Calculated properties

formula & symmetry & case & method & result \\
\hline
ZnHgAsBr & #33 & - & r²SCAN & magnetization M 0.0 μB per atom \\
BiCoTh & #216 & - & r²SCAN & E_form -0.4 eV per atom \\
Nb6MgO16 & #1 & temperature: 300 & Boltzmann equation in PET-MAD, on a structure that the potential relaxed and DFT didn't & relative weight of the Wigner coherence term in κ_lat at 300 K (BTE with an ML interatomic potential) 20.43 %; MLIP-BTE ratio of four-phonon to total scattering for heat-conducting modes at T = 300 K 4.2 %; mean free path above which phonons carry half of the heat at 300 K (Boltzmann transport, machine-learned potential) 17.0 nm; κ_lat (a axis, 300 K, MLIP-BTE) 4.34 W m⁻¹ K⁻¹; MLIP-BTE κl ∥ b at 300 K 4.42 W m⁻¹ K⁻¹; c-axis phonon thermal conductivity κph at T = 300 K (Boltzmann transport equation, MLFF) 3.99 W m⁻¹ K⁻¹ \\
K2Pb3ThF12 & P-6 & - & r²SCAN & E_form -3.2 eV per atom \\
Cs4CdTe3 & P213 & - & r2SCAN+rVV10 & volume 48 Å³ per atom \\
Si3F10 & P1 & - & HSE06 & E_form -3.1 eV per atom \\
Hf2Rh3IrZn2 & Pn-3m & - & r²SCAN & E_form -0.9 eV per atom \\
NaTi3W2Fe2Co3As6 & P3m1 & temperature: 300 & r²SCAN & lattice thermal conductivity along the most conductive direction at 300 K (BTE, r2SCAN) 11.56 W m⁻¹ K⁻¹; lattice contribution to the thermal conductivity at 300 K (directional average, single isotope per element, r2SCAN + BTE) 8.10 W m⁻¹ K⁻¹; r2SCAN BTE 4ph share of heat-carrying phonon scattering at T = 300 K 6.0 %; MFP below which phonons contribute 50% of κ_lat at 300 K (r²SCAN, BTE) 30.5 nm; lattice thermal conductivity along the a axis at 300 K from the Boltzmann transport equation with r2SCAN 11.56 W m⁻¹ K⁻¹; κ_lat,b (300 K, BTE, r2SCAN) 11.56 W m⁻¹ K⁻¹ \\